At the B3LYP-D4/C-PCM with 12 explicit outer waters level, C3H4O4(aq) (singlet, protonated at carboxyl O ×2; ligand, in any protonation state: malonate) shows a mean number of hydrogen bonds donated to the outer waters of 2 and a mean number of hydrogen bonds accepted from the outer waters of 4. According to B3LYP-D4/C-PCM with 12 explicit outer waters, aqueous C4H14N3⁺ (singlet, protonated at amine N; ligand, in any protonation state: diethylenetriamine) has a mean number of hydrogen bonds donated to the outer waters of 2.3 and a mean number of hydrogen bonds accepted from the outer waters of 2. According to B3LYP-D4/C-PCM with 12 explicit outer waters, aqueous C2H4O7P2⁴⁻ (singlet, protonated at alcohol O; ligand, in any protonation state: 1-hydroxyethane-1,1-diphosphonate) has a mean number of hydrogen bonds donated to the outer waters of 0.0 and a mean number of hydrogen bonds accepted from the outer waters of 14.7. At the B3LYP-D4/C-PCM with 12 explicit outer waters level, C6H6O7²⁻ in water (singlet, closed by a hydrogen bond from an acidic OH to another of its oxygens, protonated at alcohol O and carboxyl O; ligand, in any protonation state: citrate) shows a mean number of hydrogen bonds donated to the outer waters of 0.0 and a mean number of hydrogen bonds accepted from the outer waters of 9.7. According to B3LYP-D4/C-PCM with 12 explicit outer waters, C10H17N2O8⁺ in aqueous solution (singlet, protonated at amine N ×2 and carboxyl O ×3; ligand, in any protonation state: ethylenediaminetetraacetate) has a mean number of hydrogen bonds donated to the outer waters of 3 and a mean number of hydrogen bonds accepted from the outer waters of 6.7. According to B3LYP-D4/C-PCM with 12 explicit outer waters, C3H11N2⁺ in aqueous solution (singlet, protonated at amine N; ligand, in any protonation state: 1,3-diaminopropane) has a mean number of hydrogen bonds donated to the outer waters of 2.7 and a mean number of hydrogen bonds accepted from the outer waters of 1. At the B3LYP-D4/C-PCM with 12 explicit outer waters level, aqueous NH4⁺ (singlet) shows a mean number of hydrogen bonds donated to the outer waters of 3.3 and a mean number of hydrogen bonds accepted from the outer waters of 0.0. At the B3LYP-D4/C-PCM with 12 explicit outer waters level, C2HO4⁻(aq) (singlet, protonated at carboxyl O; ligand, in any protonation state: oxalate) shows a mean number of hydrogen bonds donated to the outer waters of 0.3 and a mean number of hydrogen bonds accepted from the outer waters of 4.7. According to B3LYP-D4/C-PCM with 12 explicit outer waters, NO3⁻(aq) (singlet; ligand, in any protonation state: nitrate) has a mean number of hydrogen bonds donated to the outer waters of 0.0 and a mean number of hydrogen bonds accepted from the outer waters of 5.3. At the B3LYP-D4/C-PCM with 12 explicit outer waters level, C5H11NO2S(aq) (singlet, protonated at amine N; ligand, in any protonation state: L-methioninate) shows a mean number of hydrogen bonds donated to the outer waters of 1.7 and a mean number of hydrogen bonds accepted from the outer waters of 4.3. According to B3LYP-D4/C-PCM with 12 explicit outer waters, aqueous CO3²⁻ (singlet; ligand, in any protonation state: carbonate) has a mean number of hydrogen bonds donated to the outer waters of 0.0 and a mean number of hydrogen bonds accepted from the outer waters of 7.7. At the B3LYP-D4/C-PCM with 12 explicit outer waters level, HNO2(aq) (singlet, protonated at O; ligand, in any protonation state: nitrite) shows a mean number of hydrogen bonds donated to the outer waters of 1 and a mean number of hydrogen bonds accepted from the outer waters of 1.3. According to B3LYP-D4/C-PCM with 12 explicit outer waters, C6H5O3⁻(aq) (singlet; ligand, in any protonation state: maltolate) has a mean number of hydrogen bonds donated to the outer waters of 0.0 and a mean number of hydrogen bonds accepted from the outer waters of 5. At the B3LYP-D4/C-PCM with 12 explicit outer waters level, aqueous C3H2O4²⁻ (singlet; ligand, in any protonation state: malonate) shows a mean number of hydrogen bonds donated to the outer waters of 0.0 and a mean number of hydrogen bonds accepted from the outer waters of 9. According to B3LYP-D4/C-PCM with 12 explicit outer waters, C3H5N2⁺ in aqueous solution (singlet, protonated at ring N ×2; ligand, in any protonation state: pyrazole) (remark: a structure keeps a stray imaginary mode) has a mean number of hydrogen bonds donated to the outer waters of 2 and a mean number of hydrogen bonds accepted from the outer waters of 0.0. According to B3LYP-D4/C-PCM with 12 explicit outer waters, aqueous C5H8NO4⁻ (singlet, protonated at amine N; ligand, in any protonation state: L-glutamate) has a mean number of hydrogen bonds donated to the outer waters of 2 and a mean number of hydrogen bonds accepted from the outer waters of 7.7. At the B3LYP-D4/C-PCM with 12 explicit outer waters level, C2H3O2⁻(aq) (singlet; ligand, in any protonation state: acetate) shows a mean number of hydrogen bonds donated to the outer waters of 0.0 and a mean number of hydrogen bonds accepted from the outer waters of 5.3.